DFT results

When rhombohedral LuRbTe$_{2}$ (space group No. 166) is calculated with DFT-r2SCAN, the net magnetization is 0.00 μ_B/atom.

When rhombohedral MnCsCl$_{4}$ (space group No. 148) is calculated with r²SCAN+U+rVV10, the net magnetization is 0.67 μ_B/atom.

We ran DFT-r2SCAN on trigonal IrSc$_{2}$O$_{6}$ (space group No. 149) and found that its net magnetization is 0.00 μ_B/atom.

When Cs2FeTiO4 (space group C2) is calculated with r²SCAN+U (remark: the magnetic order is undecided), the net magnetization is 0.50 μ_B/atom.